non-crystalline In–Ga–Zn oxide with [In]:[Ga]:[Zn] = 2:1:3, O atom (bonded to 1 Ga and 2 Zn; to 1 In, 1 Ga and 2 Zn without the defect; 3.04 Å from the defect) at two interstitial H from a split H2 (charge 0; as one H on metal and a hydroxyl; the metals nearest to either H are Zn at 1.7 Å, Zn at 1.8 Å, Zn at 2.2 Å, In at 2.6 Å and In at 2.8 Å)
functional: HSE06 on r²SCAN geometries
remark: such values missed their lab check; a learned potential made the glass
quadrupole coupling C_Q of ¹⁷O: 2.04 MHz

clean (111) surface of iridium, C atom (bonded to 2 H, N and C; C-N 1.46 Å, C-C 1.52 Å) of intact adsorbed Zr(NEtMe)4, adsorbed at a surface density of 0.63 × 10¹⁴ per cm²
functional: RPBE ΔSCF on r²SCAN+rVV10 geometries
remark: not checked against measurements
core-level C 1s binding-energy shift (relative to C bonded to 2 H, N and C in gaseous Zr(NEtMe)4, after adding the adsorbate-free surface's work function): -0.59 eV